formula & system & functional & remark & result \\
\hline
Si(001)-(2×1) with all other surface sites capped by H & reaction C2H5* → H* + C2H4(g) (β-hydride elimination; the group's β H atom goes to the Si atom that bore the alkyl) at the two atoms of one dimer (Si-C2H5 and Si-H), surface cell area 2.36 nm² & transition-state theory on RPBE//r²SCAN+rVV10 & not checked against measurements & log10 of the rate constant of crossing the barrier in s⁻¹ (400 °C) -11.0; log10 of the rate constant of crossing the barrier in s⁻¹ (600 °C) -5.4; log10 of the rate constant of crossing the barrier in s⁻¹ (800 °C) -1.8; log10 of the rate constant of crossing the barrier in s⁻¹ (1000 °C) 0.6 \\
α-quartz SiO$_{2}$ & N$_{O}$-Cu$_{i}$ pair, charge 0, atom: Cu with 1 N at 1.84 Å and 1 O at 1.91 Å, part of the defect & HSE06 ΔSCF on r²SCAN geometries & such values missed their lab check, which had only other elements & core-level Cu 2p binding-energy shift (relative to interstitial Cu at charge +1) -1.29 eV \\